First-principles data

SiOCH model surface of methylated a-SiO2 (2.8 Si-CH3/nm², 1.4 OH/nm²), reaction OH* + CF3C2H4SH → C3H4F3S* + H2O, supercell area 1.45 nm², p_gas = 10 Pa by transition-state theory on HSE06-D3(BJ)//r2SCAN+rVV10 (remark: not checked against measurements; one patch of a glass that a learned potential made; the slab may have a lower form) -> Arrhenius activation energy for desorption of the gaseous product at 250 °C 0.22 eV, log10[k_des(product) (s⁻¹)] at 250 °C 12.3